We ran ωB97M-V//ωB97X-D3(BJ) on gaseous AlCl2(OH) (name: dichloro(hydroxo)aluminium) and found that its Al(3s) character of the attached electron's orbital at the anion's equilibrium geometry is 38 %, its Al(3p) character of the attached electron's orbital at the anion's equilibrium geometry is 28 %, its Cl(3p) character of the attached electron's orbital at the anion's equilibrium geometry is 16 %, its O(2p) character of the attached electron's orbital at the anion's equilibrium geometry is 5 %, its share of the attached electron's orbital in the relaxed anion not accounted for by the isolated atoms' occupied shells is 11 % and its excess-electron orbital RMS radius (optimised anion) is 2.0 Å.
We ran ωB97M-V//ωB97X-D3(BJ) on gaseous AlCl(OEt) (name: chloro(ethoxo)aluminium) and found that its Al(3s) character of the attached electron's orbital at the anion's equilibrium geometry is 54 %, its Al(3p) character of the attached electron's orbital at the anion's equilibrium geometry is 24 %, its Cl(3p) character of the attached electron's orbital at the anion's equilibrium geometry is 12 %, its share of the attached electron's orbital in the relaxed anion not accounted for by the isolated atoms' occupied shells is 5 % and its excess-electron orbital RMS radius (optimised anion) is 1.9 Å.
When gaseous AlCl(OH) (name: chloro(hydroxo)aluminium) is calculated with ωB97M-V//ωB97X-D3(BJ), the Al(3s) character of the attached electron's orbital at the anion's equilibrium geometry is 55 %, the Al(3p) character of the attached electron's orbital at the anion's equilibrium geometry is 20 %, the Cl(3p) character of the attached electron's orbital at the anion's equilibrium geometry is 11 %, the O(2p) character of the attached electron's orbital at the anion's equilibrium geometry is 4 %, the share of the attached electron's orbital in the relaxed anion not accounted for by the isolated atoms' occupied shells is 6 % and the excess-electron orbital RMS radius (optimised anion) is 2.0 Å.
We ran ωB97M-V//ωB97X-D3(BJ) on gaseous AlCl2(NMe3) (name: dichloro(trimethylamine)aluminium) and found that its Al(3s) character of the attached electron's orbital at the anion's equilibrium geometry is 49 %, its Al(3p) character of the attached electron's orbital at the anion's equilibrium geometry is 23 %, its Cl(3p) character of the attached electron's orbital at the anion's equilibrium geometry is 18 %, its share of the attached electron's orbital in the relaxed anion not accounted for by the isolated atoms' occupied shells is 5 % and its excess-electron orbital RMS radius (optimised anion) is 2.1 Å.
When gaseous AlFI2 (name: fluorodiiodoaluminium) is calculated with ωB97M-V//ωB97X-D3(BJ), the Al(3s) character of the attached electron's orbital at the anion's equilibrium geometry is 36 %, the I(5p) character of the attached electron's orbital at the anion's equilibrium geometry is 26 %, the Al(3p) character of the attached electron's orbital at the anion's equilibrium geometry is 26 %, the share of the attached electron's orbital in the relaxed anion not accounted for by the isolated atoms' occupied shells is 8 % and the excess-electron orbital RMS radius (optimised anion) is 2.3 Å.